Calculated properties

LaNaSbI (P4/mmm, No. 123); PBE+D3 (remark: doubtful); Hill shear modulus 19.17 GPa; Hill-averaged Young's modulus 49.42 GPa; elastic stiffness constant C11 65.35 GPa; elastic stiffness constant C12 50.64 GPa; elastic stiffness constant C13 9.82 GPa; elastic stiffness constant C33 82.32 GPa
VZrN2 (P-6m2, No. 187); PET-OMAD-S (machine-learned potential); Hill shear modulus 84.05 GPa; Hill-averaged Young's modulus 224.1 GPa; ν_H 0.333; aggregate compressional wave velocity V_P 7.561 km/s; polycrystalline shear wave velocity 3.781 km/s; θ_D^el 551.3 K
Pd3Ni3GeSi2 (P-6); PET-OMat-S (machine-learned potential); Hill shear modulus 57.96 GPa; Hill-averaged Young's modulus 156.4 GPa; elastic stiffness constant C11 244.4 GPa; elastic stiffness constant C12 134.0 GPa; elastic stiffness constant C13 150.7 GPa; elastic stiffness constant C33 198.1 GPa
PbSnC2 (P3m1); r2SCAN (remark: doubtful); Hill shear modulus 72.99 GPa; Hill-averaged Young's modulus 180.8 GPa; elastic stiffness constant C11 219.3 GPa; elastic stiffness constant C12 80.81 GPa; elastic stiffness constant C13 45.96 GPa; elastic stiffness constant C33 253.6 GPa